Computed values

platinum (Pt) (#225), nickel on a platinum site at a coherent twin boundary (CTB) on (111) | r²SCAN (remark: not checked against measurements) | segregation energy at the site closest to the fault plane (negative = bound): 0.061 eV | E<sub>seg</sub> at the most stable site near the fault, negative for binding: -0.022 eV
HCN on Al/Ir-terminated IrAl(110) | optB88-vdW//rev-vdW-DF2 (remark: the same calculation in rev-vdW-DF2 missed its lab check) | ΔE<sub>ads</sub> (negative for stable adsorption): -1.08 eV | ΔE<sub>form</sub> with CH<sub>4</sub>, NH<sub>3</sub> and H<sub>2</sub> gases as the energy reference: 2.01 eV
cleavage of the NiI–H bond in gas-phase NiHI | r²SCAN-D4//ωB97X-D3(BJ) (remark: not checked against measurements; an electronic state is unsure) | bond cleavage energy at 0 K: 2.58 eV
monoclinic P21/c Hf<sub>0.5</sub>Zr<sub>0.5</sub>O<sub>2</sub> co-doped with Y (12.5%) and Ta (12.5%) on the cation sublattice, zero pressure, one Hf<sub>12</sub>Zr<sub>12</sub>Y<sub>4</sub>Ta<sub>4</sub>O<sub>64</sub> SQS | r²SCAN+rVV10 | lattice angle β: 99.0 ° | unit-cell volume per cation site: 34.86 Å3
low quartz (silica), C<sub>i</sub> defect, total spin moment of 1 μB in the +1 charge state and 0 μB in the 0 charge state | HISS (remark: one charge is never the lowest (negative U); the same atoms are lower as another defect) | generalized coordinate change ΔQ, charge states +1/0: 1.62 amu^½ Å | maximum ionic displacement between the +1 and 0 charge states: 0.12 angstrom
a-InGaZnO<sub>4</sub> (cooling rate 3 K/ps), O atom (bonded to 1 In, 1 Ga and 1 Zn at 1.83 to 2.06 Å), non-defective cell, melt-quench realization 3 | HSE06 on r²SCAN geometries (remark: such values missed their lab check; a learned potential made the glass) | C_Q(¹⁷O): 5.04 MHz
the gas-phase dissociative electron attachment e⁻ + TeOF2 → TeF2 + O⁻ | PBE0-D3(BJ)//ωB97X-D3(BJ) (remark: not checked against measurements) | E<sub>th</sub> (thermochemical, 0 K): 2.90 eV
antipolar Pbca phase of ZrO<sub>2</sub> with 12.5% of the cations replaced by Y, another 6.25% by Ti and 3.12% of the O atoms removed for charge compensation, zero pressure, one Zr<sub>26</sub>Y<sub>4</sub>Ti<sub>2</sub>O<sub>62</sub> SQS | r²SCAN+rVV10 (remark: not checked against measurements; the polar phase is strongly distorted) | ΔE vs. Pca2_1: -2.5 meV per formula unit
a 5-atom Ir cluster on monolayer WS2, lowest form found, unreacted with the surface | r²SCAN+rVV10 (remark: this method missed its lab check; rests on an intact structure that is metastable against reacting with the surface) | energy required to break up into separate 3- and 2-atom clusters on the surface: 4.46 eV
β-silicon nitride (#176), C<sub>N</sub> defect, ground-state configuration in each charge state | r²SCAN (remark: not checked against measurements) | Ω<sub>rel</sub> for q = +1 with E<sub>F</sub> at the valence-band maximum: 1.7 Å3 | relaxation volume of the defect with charge +1, electron chemical potential at the CBM: 4.0 Å3 | strain derivative of the defect formation energy, dE_f/dε, for biaxial tension in the (001) plane, q = +1, E<sub>F</sub> at the VBM: -241 meV/% | dE_f/dε (uniaxial stress ∥ [100], tensile ε > 0, q = +1, E<sub>F</sub> = E<sub>VBM</sub>): -70 meV/%
amorphous indium zinc oxide with an atomic In:Zn ratio of 5:1, In atom (bonded to 5 O; to 6 O without the defect; 2.49 Å from the defect) at an O vacancy holding one H (charge +1; as H on metal; the missing O was bonded to 3 In; nearest metals In at 2.1 Å, In at 2.3 Å, In at 2.5 Å, In at 3.1 Å and In at 3.2 Å) | r²SCAN (remark: such values missed their lab check, which had only other elements; a learned potential made the glass; the sign means little, as η is near 1) | ¹¹⁵In quadrupolar coupling constant C_Q: -237 MHz | asymmetry η<sub>Q</sub> of the quadrupole coupling tensor: 0.97
clean Si(001)-2×1, band of the Si-H stretch of SiH bonded to C and two Cl (one mode per cell) at the reacting site after the step SiH2Cl2(g) → SiHCl2* + H* (at the two atoms of one dimer (bare Si and bare C)), 2.4 nm² cell | r²SCAN+rVV10 (remark: not checked against measurements; this method's intensities are noisy on Si and Ge, and weak ones by twofold or more; the product may have lower forms) | IR band intensity per simulation cell (electric field along the surface normal): 0.5 km/mol